First-principles data

[r²SCAN ΔSCF] amorphous In-Ga-Zn oxide (In:Ga:Zn = 2:3:1), defect-free, quenched sample 5 (remark: such values missed their lab check; a learned potential made the glass): Δ[E_B(O 1s) − E_B(In 3d)] (mean binding energies, relative to crystalline In2O3) = 0.27 eV, shift in the mean binding-energy separation (O 1s minus Ga 2p) with respect to crystalline β-Ga2O3 = -0.24 eV, Δ[E_B(O 1s) − E_B(Zn 2p)] (mean binding energies, relative to crystalline ZnO) = -0.30 eV